First-principles data

With HSE06 on r2SCAN geometries, we obtain for a Zn atom (bonded to 5 O; 3.85 Å from the defect) at an O vacancy holding one H (charge +1; as H on metal; the missing O was bonded to 2 In and 1 Zn; nearest metals Zn at 1.9 Å, In at 2.1 Å, In at 2.3 Å, Ga at 3.2 Å and Ga at 3.3 Å) in amorphous InGaZnO4 generated with a cooling rate of 270 K/ps (remark: such values missed their lab check; a learned potential made the glass) a ⁶⁷Zn NQCC (C_Q) of 33.5 MHz.